Computed values

Q: What does r²SCAN give for Ga5Al2P3Sb4 (R3m) (at 6 GPa) (remark: without LO-TO splitting)?
A: The ω_max(Γ) is 476 cm-1.

Q: What does LDA give for AuAlI4 (I-4) (remark: without LO-TO splitting)?
A: The ω_max(Γ) is 330 cm-1.